DFT results

When an additional H atom in a-Ta$_{75}$Si$_{25}$ (single-cell value, topmost saddle of the optimal percolation path, neighbors Ta (1.84 Å), Ta (1.86 Å), Ta (1.86 Å)) is calculated with DFT-r2SCAN (remark: a learned potential made the glass), the Bader charge of H is -0.67 e, the rough partial volume of H is 2.6 Å³ and the largest displacement of a host atom (one of Ta) is 0.12 Å.